## the reaction Rh(C2H4)2(acac)* → Rh(C2H4)(acac)* + C2H4* on Rh(111) precovered with 15.9 Zn per nm², 1.57 nm² cell, acac: acetylacetonate
r²SCAN+rVV10//rev-vdW-DF2 results
remark: the same calculation in rev-vdW-DF2 missed its lab check on clean surfaces' barriers; the slab's lower magnetic state isn't used
reaction barrier measured from the adsorbed reactant: 0.59 eV
apparent activation barrier, referenced to the gas-phase reactant: -0.42 eV